| Compound | Symmetry | System | Functional | Remark | Result |
|---|---|---|---|---|---|
| NbMoIr2Co4 | Amm2 | - | GGA-PBEsol | - | magnetic moment per atom 0.1 Bohr magnetons per atom |
| WTiSn₂Te₈ | C2/m | - | GGA-PBEsol | - | density of states within about 0.4 eV of the Fermi energy 0.584 states/eV per atom |
| Ba₂NiN₂ | I4/mmm | - | r2SCAN+rVV10 | - | max. atomic spin moment ms 1.028 μ_B |
| CaSbNO₂ | I4/mcm | - | HSE | doubtful: it includes the strain energy of another functional's geometry | enthalpy of formation -1.4 eV per atom |
| CuTi₄Al₅ | P4/mmm | - | LDA | - | volume 15 A^3/atom |
| HfV₂C₂ | Immm | - | MS-B86bl | - | density of states within about 0.2 eV of the Fermi energy 0.338 states/eV per atom |
| ScTiHf2Pd12 | I4/mmm | - | GGA-PBEsol | - | density of states within about 0.4 eV of the Fermi energy 0.182 states/eV per atom |
| Fr4HgP2 | R-3m | - | r²SCAN | - | enthalpy of formation -0.4 eV per atom |
| KRuO₃ | R3̄ | - | GGA-PBEsol | - | density of states within about 0.2 eV of the Fermi energy 0.622 states/eV per atom |
| Cs₂SiF₆ (cesium silicofluoride) | Fm3̄m | (111)-plane biaxial strain: +1% | evGW0@PBEsol | - | theoretical direct gap Eg,dir 11.42 eV |
| ScRh₄Al₃ | R3̄m | - | MACE-MPA-0 (machine-learned potential) | - | elastic stiffness coefficient c44 83.98 GPa; Hill-averaged Poisson ratio 0.296; vL (polycrystal) 6.237 km s⁻¹; isotropic aggregate VS 3.359 km s⁻¹; θD from the mean sound velocity 460.0 K |
| YIrAl₆ | P4/mmm | - | SevenNet-0 (machine-learned potential) | - | elastic stiffness coefficient c44 23.39 GPa; Hill-averaged Poisson ratio 0.391; vL (polycrystal) 5.045 km s⁻¹; isotropic aggregate VS 2.136 km s⁻¹; θD from the mean sound velocity 269.7 K |
| Mo₂Nb₂CN | P3m1 | - | HSE | - | theoretical energy gap 0.0 eV |
| C₃₄H₂₀F₄O₂ | P1̄ | - | HISS | doubtful | me* 3.12 m0 |
| PdNi₂ | P3̄m1 | (0001)-plane biaxial strain: -0.75% | PBEsol+DMFT | - | largest screened d-shell local moment in the paramagnetic phase 0.469 μ_B; largest instantaneous d-shell moment m_inst 1.050 μ_B; quasiparticle mass enhancement factor m*/mb 2.682 |
| Al₂Co | I4₁/amd | - | GGA-PBEsol | - | density of states within about 0.2 eV of the Fermi energy 0.587 states/eV per atom |